1. WCl5 adsorbed on bare cubic TaN(100), distorted, coverage 0.65 per nm², intact: vdW-DF2 (remark: the thin slab distorts; the surface is metastable, as it has a lower form) closest bonding distance of adsorbate W to surface Ta 2.76 angstrom